Compound  Case  Theory  Remark  Result
K(110) on Re-ended ReB2(0001) (rhenium diboride structure)  -  r²SCAN+rVV10  -  interface separation energy 1.14 J/m2; work of adhesion (limited to the metal's work of cohesion) 0.26 J/m2; Young contact angle θ$_Y$ 0 degrees; equilibrium interface separation d$_{eq}$ 3.12 Å
YPd$_3$/diamond (110) metal-semiconductor junction  -  r²SCAN with HSE06 band edges  this method failed its lab check  n-type Schottky barrier height 4.09 eV; p-type Schottky barrier height 1.21 eV
TiC/GaN (0001) metal-semiconductor junction  -  r2SCAN  -  γ$_{int}$ -1.43 J/m2
P4/mmm Sr2Nb5O9(001) on Pn-3m SiC2N4(100)  -  r²SCAN+rVV10  -  minimum interfacial distance 2.48 Å
MoSi$_2$/6H-SiC (000-1) metal-semiconductor junction  -  r2SCAN  -  γ$_{int}$ 2.50 J/m2
P-6m2 MoP (10-10) on Pna2$_1$ ZnSiN$_2$ (010)  -  r²SCAN+rVV10  -  minimum interfacial distance 1.75 Å; interfacial dipole energy 1.21 eV
junction between AlAs and GaAs$_{0.875}$P$_{0.125}$, coherently strained to (110)-oriented GaAs  -  HSE06 + spin-orbit coupling  -  conduction-band offset (GaAs$_{0.875}$P$_{0.125}$ minus AlAs) -0.044 eV; valence-band offset (AlAs minus GaAs$_{0.875}$P$_{0.125}$) -0.538 eV; calculated band gap E$_g$ of AlAs 1.969 eV; calculated band gap E$_g$ of GaAs$_{0.875}$P$_{0.125}$ 1.387 eV
P31c Si$_3$N$_4$ (10-10) on Fddd BaAu$_2$P$_4$ (001)  -  r²SCAN+rVV10  -  minimum interfacial distance 1.66 Å
a-Ga$_{0.5}$Mg$_{0.5}$O$_{0.91}$N$_{0.23}$ on a 4H-SiC substrate  -  r²SCAN with hybrid band edges  a learned potential made the glass  valence-band offset (4H-SiC minus Ga$_{0.5}$Mg$_{0.5}$O$_{0.91}$N$_{0.23}$) 1.488 eV
film of I-4 ZnAl$_2$Se$_4$ (100) on R-3m Ba$_3$As$_2$O$_8$ (01-15)  -  r²SCAN+rVV10 with HSE06 band edges  -  valence-band offset (ZnAl$_2$Se$_4$ minus Ba$_3$As$_2$O$_8$) 1.19 eV; conduction-band offset (ZnAl$_2$Se$_4$ minus Ba$_3$As$_2$O$_8$) -1.85 eV
YS/ZnO (10-10) metal-semiconductor junction  -  r2SCAN  -  γ$_{int}$ -2.76 J/m2
P-3m1 ZrS$_2$ (0001) on P4$_2$/mnm NiF$_2$ (100)  -  r²SCAN+rVV10  -  work of separation per unit area 0.26 J/m2; minimum interfacial distance 2.97 Å; interfacial dipole energy -0.47 eV
film of P6$_3$/mmc Na$_3$Sb (0001) on P-3m1 La$_2$O$_2$S (0001)  -  r²SCAN+rVV10 with HSE06 band edges  -  valence-band offset (Na$_3$Sb minus La$_2$O$_2$S) 2.30 eV; conduction-band offset (Na$_3$Sb minus La$_2$O$_2$S) -0.90 eV
interfacial indium impurity on silicon lattice sites, MoSi$_2$(110) on Si(111)  1.95×10¹⁴ atoms/cm²  HSE06  an idealized interface; the same calculation in r2SCAN failed its lab check  change in n-type Schottky barrier height (doped − undoped) 0.06 eV
P63/mcm Y5Ge3(10-10) on F-43m BN(110)  -  r²SCAN+rVV10  -  minimum interfacial distance 2.26 Å; interfacial dipole energy -1.30 eV
P-3m1 HfS2(0001) on Cmcm BaPdS2(110)  -  r²SCAN+rVV10  -  work of separation per unit area 0.39 J/m2; minimum interfacial distance 3.36 Å; interfacial dipole energy 1.57 eV